First-principles data

## hydroxylated α-Al$_2$O$_3$(0001) termination with 15.3 μ-OH/nm², Al atom (in C2H6AlO; bonded to O and C, and to 2 O of the surface) of the adsorbed product of the step O-AlMe2* + H2O2 → O-AlMe(OMe)* + H2O (earlier: AlMe3 monomer binds at O-H and loses Me as CH4), 0.73 nm⁻² coverage
PBEsol ΔSCF on r²SCAN+rVV10 geometries results
remark: not checked against measurements; the product may have lower forms
XPS chemical shift of Al 2p3/2 with respect to Al bound to 3 C in gaseous trimethylaluminium: -1.95 eV

## AlN (0001) face with adsorbed fluorine (F/top-layer Al atomic ratio = 0.75), surface Al atom (bonded to 3 N; 2.1 Å below the adsorbate-free surface's top heavy atom) beside reacted GaMe3 (split into C2H6Ga (on Al and F) and CH3 (on Al)), 1.00 nm⁻² coverage
r²SCAN ΔSCF on r²SCAN+rVV10 geometries results
remark: its lab check passed, but had no case like this; the slab has an unscreened polarization field; the slab's own field lowers the top's lines by roughly 0.55 eV against the substrate's; other products may be lower
Al 2p3/2 relative binding energy (substrate line set to zero): 0.64 eV
initial-state term of ΔE$_B$(Al 2p3/2) relative to the substrate line: 0.45 eV

## α-cristobalite SiO$_2$(101) slab carrying 4.9 OCH$_3$ per nm² of surface, Al atom (in AlCl2; bonded to 2 Cl, and to 2 O of the surface) of reacted AlCl3 (split into AlCl2 (on O) and CH3Cl (with CH3 from the slab, with no bond to the surface)), 0.61 nm⁻² coverage
PBEsol ΔSCF on r²SCAN+rVV10 geometries results
remark: not checked against measurements; other products may be lower
Al 2p3/2 XPS peak shift in binding energy, referenced to Al with 3 bonded Cl neighbours in AlCl$_3$ vapour: -2.84 eV